compound  symmetry  functional  calculated electronic band gap [eV]
RbKSiTe₂S  C2/m, No. 12  HSE06  2.54
RaGd₂PtO₅  P4/mbm, No. 127  r2SCAN  2.95
AgZn₂Cl₅  Cmcm, No. 63  r2SCAN+rVV10  3.48
Ca2Au4Ga3Al  P-4m2  r2SCAN  0.00